DFT results

ferroelectric orthorhombic HfO₂, Si_{Hf} defect, charge +1, spin 1/2, about C1 symmetry, nucleus: Hf with 7 O at 2.10 to 2.24 Å, 3.62 Å from the atom with the most spin; DD-PBE0 on HSE06 geometries (remark: the electron may be partly the host's own; the isotropic part lacks core polarization); A_iso(¹⁷⁷Hf) -7.76 MHz; ¹⁷⁷Hf dipolar HFC A_dip (A∥ = A_iso + 2A_dip) 0.23 MHz